According to ωB97M-V//ωB97X-D3(BJ), gaseous TiHCl⁻ (quartet, anion of: chlorohydridotitanium) (remark: a ground state's spin is unsure) has an electronic energy of the S = 1/2 state relative to the S = 3/2 state of -0.10 eV.

According to RPBE//rev-vdW-DF2, the reaction CH3CH(CH3)NC(CH3)(O)NCH(CH3)CH3* + O* → CH3CH(CH3)NC(CH3)(O)NC(CH3)CH3* + OH* on the Co(0001) surface (remark: not checked against measurements) has a reaction energy for separately adsorbed reactants and products of -0.27 eV.

At the RPBE + dilute-defect thermodynamics level, a Lu monovacancy in cubic LuAl2 (#227) (remark: not checked against measurements) shows a low-temperature effective formation energy at exact stoichiometry of 1.70 eV.

At the r²SCAN level, an In atom (bonded to 5 O and 1 H; to 6 O without the defect; 2.07 Å from the defect) at an O vacancy holding two H (charge 0; as two H on metals; the missing O was bonded to 2 In and 2 Ga; nearest metals Ga at 2.1 Å, In at 2.1 Å, Ga at 2.2 Å, In at 2.5 Å and Ga at 3.3 Å) in amorphous InGaO_x (In/Ga = 3/1) (remark: not checked against measurements; a learned potential made the glass; with the core hole its sign may differ) shows an initial-state contribution to the In 1s binding energy shift from the average over In atoms in the defect-free film of 0.18 eV and an initial-state In 1s core-level binding energy shift relative to the same atom in the defect-free structure of 0.14 eV.